{"formula": "TiN", "sg": "Fm-3m", "case": "randomly placed Cu atoms on Ti sites, 2.9 per 100 lattice sites, or 6% of the Ti sites, atoms at rest, averaged over directions", "xc": "LDA + Kubo-Greenwood on PBEsol geometries", "ρ_res [μΩ·cm]": 22.7, "residual resistivity per unit defect concentration [μΩ cm per % of sites]": 7.9}